Calculations on the (111) face of Li₂O (dilithium oxide) (No. 225) (16.0 Å film) with HSE06@PBE yield a theoretical smallest direct gap of 4.317 eV.
With PW91, we obtain for the (10-10) surface of HfN (P63/mmc) (10.8 Å film) a theoretical VBM–CBM gap of 0.0 eV. Experiment gives bulk HfN (Fm-3m) a band gap of 0 eV (a metal, no gap).
Calculations on ScHfCu2 (P4/mmm) with revPBE yield a near-Fermi-level density of states (DOS, window half-width ≈ 0.4 eV) of 0.978 states/eV per atom.
With DFT-PBEsol, we obtain for a W-on-Ti substitution in C49 titanium disilicide (10% W) a near-Fermi-level density of states (DOS, window half-width ≈ 0.4 eV) of 0.333 states/eV per atom.
With DFT-HSE06, we obtain for a S-on-Br substitution in a sheet of NiBr₂ (nickelous bromide) (1 in 24) (remark: doubtful: the run may have ended in a false, metastable or unconverged electronic or spin state) an ionization energy of 7.1 eV.
With DFT-PBEsol, we obtain for neutral antisite Ti on the Cr sublattice in TiCrC₂ (No. 166) (28-atom cell, from the pure elements) a defect formation energy of -1.7 eV.
With revPBE, we obtain for the (110) face of WMoN (No. 74) (7.4 Å film) a theoretical VBM–CBM gap of 0.0 eV.
With MACE-MPA-0+D3(BJ) (machine-learned potential), we obtain for HfSnO₄ (No. 31) a bulk modulus B0 of 200 GPa.